Calculated properties

With GGA-PBEsol, we obtain for HfZrN2 (P-6m2) (-2.25% uniaxial strain along [1-100]) (remark: doubtful) a mean Fermi velocity of 4.890 10⁵ m/s. With GGA-PBE, we obtain for InGaTe2 (I222) (-1% biaxial strain in the (010) plane) a longest distance from Ga to its first shell of neighbours of 3.614 Å and a strain normal to the (010) plane of 0.836 %. Calculations on ordered MgSn0.5Si0.5O3 (R3) (+2.4% uniaxial strain parallel to [0001]) with rigid-ion Morse (force field) yield a volume of 10.5 Å³ per atom. Calculations on bcc Au with LDA yield a lattice constant a of 3.214 Å.